DFT results

Compound, System, Method, Remark, Result
α-cristobalite SiO2(101) with 4.9 single silanols per nm², "C atom (in a molecule with no bond to the surface; bonded to 2 H, N and C; one of 4 alike) of intact adsorbed SiH2(NEt2)2, coverage 0.61 per nm²", r²SCAN ΔSCF on r²SCAN+rVV10 geometries, not checked against measurements, "core-level C 1s binding-energy shift (relative to C bonded to 2 H, N and C in gaseous SiH2(NEt2)2) 0.46 eV; initial-state part of the C 1s shift (relative to C bonded to 2 H, N and C in gaseous SiH2(NEt2)2) 1.02 eV; final-state (screening) part of the C 1s shift (relative to C bonded to 2 H, N and C in gaseous SiH2(NEt2)2) -0.56 eV"
Ru(0001)-(2×2) with 0.25 ML of O in hcp sites, "C atom (in CH3In; bonded to 3 H and In) of reacted InMe3 (split into CH3In (on Ru) and 2 × CH3 (on Ru)), 0.99 nm⁻² coverage", RPBE ΔSCF on r²SCAN+rVV10 geometries, not checked against measurements; other products may be lower, ΔBE(C 1s) vs. C bonded to 3 H and In in InMe3(g) (adsorbate-free surface work function added) -0.46 eV